Calculated properties

Within LAK with a full core hole on r2SCAN geometries, an O atom (of a hydroxyl; neighbours In at 2.18 Å (which has 6 O), In at 2.23 Å (5 O), In at 2.36 Å (6 O); H at 0.984 Å; 0.98 Å from the defect) at interstitial H (charge +1; as a hydroxyl; nearest metals In at 2.5 Å, In at 2.6 Å, In at 2.9 Å, In at 3.1 Å and In at 3.3 Å) in non-crystalline In2O3 (smeared by 1 eV, energy axis anchored to the peak position measured for ZnO) (remark: such values missed their lab check; a learned potential made the glass; the structure isn't a minimum in HSE06) is found to have a leading-edge position of the O K-edge XAS at σ_abs = 0.25 Mb of 533.58 eV, an O K-edge XAS centroid (528–548 eV) of 538.88 eV, an E_peak (O K-edge XAS, peak 1 of 2) of 535.7 eV and a position of the 2nd of 2 oxygen K-edge absorption peaks of 538.0 eV.
Within r2SCAN with half a core hole, an O atom (neighbours Zn at 1.92 Å (which has 4 O), Zn at 1.95 Å (4 O), In at 2.15 Å (6 O); 2.3 Å from the defect) at an O vacancy (charge +2; the missing O was bonded to 2 In, 1 Ga and 1 Zn; nearest metals In at 1.9 Å, Zn at 2.0 Å, Ga at 2.4 Å, In at 2.6 Å and Zn at 3.2 Å) in amorphous In-Ga-Zn-O (In:Ga:Zn = 1:1:4) (smeared by 1 eV, energy axis anchored to the peak position measured for ZnO) (remark: such values missed their lab check; a learned potential made the glass) is found to have a leading-edge position of the O K-edge XAS at σ_abs = 0.25 Mb of 531.33 eV, an O K-edge XAS centroid (528–548 eV) of 538.46 eV, an E_peak (O K-edge XAS, peak 1 of 2) of 533.5 eV and a position of the 2nd of 2 oxygen K-edge absorption peaks of 541.3 eV.
An O atom (neighbours Ga at 1.84 Å (which has 4 O), Zn at 1.94 Å (4 O), In at 2.03 Å (6 O)) in amorphous In-Ga-Zn oxide (In:Ga:Zn = 2:1:1) (defect-free, quenched sample 3, 1 eV broadening, energy scale calibrated to ZnO's measured peak) was studied in LAK with a full core hole on r2SCAN geometries (remark: such values missed their lab check; a learned potential made the glass), where its leading-edge position of the O K-edge XAS at σ_abs = 0.25 Mb equals 532.08 eV, its O K-edge XAS centroid (528–548 eV) equals 538.74 eV, its E_peak (O K-edge XAS, peak 1 of 2) equals 534.4 eV and its position of the 2nd of 2 oxygen K-edge absorption peaks equals 538.3 eV.
Within r2SCAN with half a core hole, an O atom (neighbours Ga at 1.88 Å (which has 4 O), Ga at 1.90 Å (4 O), Ga at 1.99 Å (5 O); 3.3 Å from the defect) at an O vacancy (charge +2; the missing O was bonded to 1 In, 1 Ga and 1 Zn; nearest metals Zn at 2.4 Å, In at 2.5 Å, Ga at 2.8 Å, Zn at 3.1 Å and Zn at 3.3 Å) in amorphous In-Ga-Zn-O (In:Ga:Zn = 1:3:2) (smeared by 1 eV, energy axis anchored to the peak position measured for ZnO) (remark: such values missed their lab check; a learned potential made the glass) is found to have a leading-edge position of the O K-edge XAS at σ_abs = 0.25 Mb of 532.57 eV, an O K-edge XAS centroid (528–548 eV) of 539.09 eV, an E_peak (O K-edge XAS, peak 1 of 3) of 534.9 eV, a position of the 2nd of 3 oxygen K-edge absorption peaks of 537.0 eV and an O K-edge absorption peak energy (3rd of 3 peaks) of 542.5 eV.
Within r2SCAN with a full core hole, an O atom (neighbours Zn at 1.93 Å (which has 4 O), Zn at 1.93 Å (4 O), Zn at 2.05 Å (4 O), In at 2.12 Å (6 O)) in amorphous ternary oxide containing indium and zinc in a mole ratio of 1 to 3 (defect-free, melt-quenched sample 4, broadened by 1 eV, energy scale aligned to the experimental peak of ZnO) (remark: such values missed their lab check; a learned potential made the glass) is found to have a leading-edge position of the O K-edge XAS at σ_abs = 0.25 Mb of 532.06 eV, an O K-edge XAS centroid (528–548 eV) of 538.82 eV, an E_peak (O K-edge XAS, peak 1 of 3) of 533.8 eV, a position of the 2nd of 3 oxygen K-edge absorption peaks of 536.9 eV and an O K-edge absorption peak energy (3rd of 3 peaks) of 545.9 eV.
Within r2SCAN with half a core hole, an O atom (neighbours In at 2.03 Å (which has 4 O), In at 2.12 Å (5 O), In at 2.25 Å (5 O), In at 2.30 Å (6 O); 1.85 Å from the defect) at an O vacancy (charge +2; the missing O was bonded to 2 In and 1 Zn; nearest metals In at 2.3 Å, In at 2.4 Å, Zn at 2.8 Å, In at 2.8 Å and In at 3.1 Å) in amorphous In-Ga-Zn-O (In:Ga:Zn = 2:1:2) (smeared by 1 eV, energy axis anchored to the peak position measured for ZnO) (remark: such values missed their lab check; a learned potential made the glass) is found to have a leading-edge position of the O K-edge XAS at σ_abs = 0.25 Mb of 531.62 eV, an O K-edge XAS centroid (528–548 eV) of 538.51 eV, an E_peak (O K-edge XAS, peak 1 of 3) of 533.2 eV, a position of the 2nd of 3 oxygen K-edge absorption peaks of 538.9 eV and an O K-edge absorption peak energy (3rd of 3 peaks) of 541.7 eV.
Within r2SCAN with half a core hole, an O atom (neighbours Zn at 1.90 Å (which has 3 O), Zn at 1.98 Å (4 O), Zn at 2.00 Å (4 O), In at 2.24 Å (6 O); 2.55 Å from the defect) at an O vacancy (charge +2; the missing O was bonded to 2 In and 2 Zn; nearest metals Zn at 2.1 Å, In at 2.1 Å, In at 2.5 Å, Zn at 2.7 Å and Zn at 3.3 Å) in amorphous In-Ga-Zn-O (In:Ga:Zn = 1:1:2) (smeared by 1 eV, energy axis anchored to the peak position measured for ZnO) (remark: such values missed their lab check; a learned potential made the glass) is found to have a leading-edge position of the O K-edge XAS at σ_abs = 0.25 Mb of 531.49 eV, an O K-edge XAS centroid (528–548 eV) of 538.89 eV, an E_peak (O K-edge XAS, peak 1 of 3) of 535.2 eV, a position of the 2nd of 3 oxygen K-edge absorption peaks of 538.4 eV and an O K-edge absorption peak energy (3rd of 3 peaks) of 545.3 eV.
Within r2SCAN with half a core hole, an O atom (of a hydroxyl; neighbours Ga at 1.86 Å (which has 4 O), Ga at 1.96 Å (5 O); H at 0.994 Å; 0.99 Å from the defect) at interstitial H (charge +1; as a hydroxyl; nearest metals Ga at 2.4 Å, Ga at 2.5 Å, Ga at 2.6 Å, Ga at 2.7 Å and Ga at 3.2 Å) in amorphous Ga2O3 (1 eV broadening, energy scale calibrated to ZnO's measured peak) (remark: such values missed their lab check; a learned potential made the glass) is found to have a leading-edge position of the O K-edge XAS at σ_abs = 0.25 Mb of 534.50 eV, an O K-edge XAS centroid (528–548 eV) of 540.54 eV, an E_peak (O K-edge XAS, peak 1 of 2) of 536.4 eV and a position of the 2nd of 2 oxygen K-edge absorption peaks of 540.8 eV.